Calculated properties

According to DFT-PBE, the scandium gallium aluminum nitride ScGaAlN3 (space group I4mm) (on the lattice of ScInAlN3) has a m_h* (harmonic average over directions) of 0.285 mₑ.
According to PW91, lanthanum yttrium oxide (LaYO3) (space group P3m1) (remark: doubtful) has a m_h* (harmonic average over directions) of 1.164 mₑ.
According to DFT-PBEsol, Mg5Cd3S8 (space group P-4) has a m_h* (harmonic average over directions) of 0.553 mₑ.
At the GLLB-SC level, GaAl2InO6 (space group R3) (+0.75% shear strain between [1-100] and [0001]) (remark: doubtful) shows a m_h* (harmonic average over directions) of 2.082 mₑ.
At the PBE+D3(BJ) level, In3GaSe3S (space group P3m1) shows a m_h* (harmonic average over directions) of 0.146 mₑ, a modulus of rigidity (Hill average) of 16.13 GPa, a polycrystalline Young's modulus (Hill) of 40.76 GPa, an elastic tensor component C11 of 70.70 GPa and an elastic tensor component C12 of 24.16 GPa.
According to DFT (LDA), a 2D slab of calcium chloride (CaCl2) (-3% uniaxial strain in its plane, at right angles to a shortest lattice vector) (remark: doubtful) has a m_h* (harmonic average over directions) of 3.078 mₑ.
According to DFT-r2SCAN, the magnesium zinc oxide Mg4Zn3O7 (space group R-3m) (+3% uniaxial strain along [1-100], other dimensions held) has a m_h* (harmonic average over directions) of 1.297 mₑ, an E(ε) − E(0) of 8.212 meV/atom and a σ_uniaxial (tensile > 0) of 9.277 GPa.
According to DFT-PBE, the magnesium aluminum nitride Mg3Al2N4 (space group C2/c) (+2.4% uniaxial strain along [100], other dimensions held) has a m_h* (harmonic average over directions) of 1.645 mₑ.
At the GLLB-SC level, ordered ZnS0.5Se0.5 (space group P-4m2) (-0.75% biaxial strain in the (110) plane) shows a m_h* (harmonic average over directions) of 0.401 mₑ.
According to RPBE, ordered Ba0.5Ca0.5TiO3 (space group Amm2) has a m_h* (harmonic average over directions) of 1.421 mₑ.
According to r2SCAN+rVV10, MoSeTe (space group R3m) has a m_h* (harmonic average over directions) of 0.982 mₑ.
At the DFT-PBE level, LaO7Si2Y (space group C2) (on the lattice of YLuSi2O7) shows a m_h* (harmonic average over directions) of 1.380 mₑ.
According to revPBE, wurtzite magnesium telluride (+1% biaxial strain in the (0001) plane, other dimensions held) has a m_h* (harmonic average over directions) of 0.424 mₑ, an E(ε) − E(0) of 1.742 meV/atom and an average in-plane stress (tensile positive) of 0.723 GPa.
At the DFT-PBE level, SnSiGe2O8 (space group P2/m) shows a m_h* (harmonic average over directions) of 1.492 mₑ.
At the DFT-PBE level, Ga7P6As (space group Imm2) (-2% uniaxial strain along [100]) shows a m_h* (harmonic average over directions) of 0.205 mₑ, an E(ε) − E(0) of 3.691 meV/atom and a σ_uniaxial (tensile > 0) of -2.686 GPa.
At the DFT-PBEsol level, Rb2AgTaS4 (space group Fddd) shows a m_h* (harmonic average over directions) of 1.497 mₑ.
At the rev-vdW-DF2 level, P2PtSe6Sn (space group C2) (-0.5% uniaxial strain along [001]) shows a m_h* (harmonic average over directions) of 1.849 mₑ, an E(ε) − E(0) of 0.082 meV/atom and a σ_uniaxial (tensile > 0) of -0.138 GPa.
According to DFT-PBEsol, AlBiFe2O6 (space group R3) (+3% uniaxial strain along [0001], other dimensions held) has a m_h* (harmonic average over directions) of 1.641 mₑ, a maximum local spin moment of 3.674 μB, an E(ε) − E(0) of 5.536 meV/atom and a σ_uniaxial (tensile > 0) of 5.742 GPa.
According to DFT-PBEsol, the indium gallium nitride InGa5N6 (space group P31m) (-1% biaxial strain in the (10-10) plane) has a m_h* (harmonic average over directions) of 0.383 mₑ, an E(ε) − E(0) of 2.721 meV/atom and an average in-plane stress (tensile positive) of -3.526 GPa.
At the DFT-PBEsol level, cubic antiperovskite BiNSr3 (remark: doubtful: the gap is so narrow that the bands may be inverted) shows a m_h* (harmonic average over directions) of 0.123 mₑ.
According to AM05, the calcium titanium tin oxide Ca2TiSnO6 (space group Fm-3m) (remark: doubtful) has a m_h* (harmonic average over directions) of 1.125 mₑ.
At the RPBE+D3 level, zinc-blende cadmium sulfide (space group F-43m) (-3% biaxial strain in the (111) plane) shows a m_h* (harmonic average over directions) of 0.341 mₑ. In experiments on unstrained CdS (wurtzite, zincblende), the hole mass is 0.8 m_e (300 K).
According to DFT-PBEsol, GaAlSb2 (space group Pm) (-0.8% uniaxial strain along [010]) has a m_h* (harmonic average over directions) of 0.086 mₑ, an E(ε) − E(0) of 0.493 meV/atom and a σ_uniaxial (tensile > 0) of -0.654 GPa.
At the DFT-r2SCAN level, spinel CdY2Se4 (space group Fd-3m) shows a m_h* (harmonic average over directions) of 0.420 mₑ.